Ta₂Fe (P3̄m1, #164), under 2.5 GPa
functional: DFT-PBEsol
average volume per atom: 14.8 Å^3/atom

CaSrAgGa (F4̄3m, #216)
functional: PET-OMAD-S (machine-learned potential)
lowest q = 0 optical phonon frequency ν_opt (minus sign if imaginary): 67.74 1/cm